Calculated properties

With RPBE, we obtain for a single Rh adatom at a type-A step edge (square microfacet) of Ni(111) a first-neighbor distance to Ni at the foot of the step of 2.46 Å, a Bader net atomic charge at the bottom of the step of -0.18 e and a Hirshfeld local magnetic moment magnitude at the bottom of the step of 1.09 μ_B.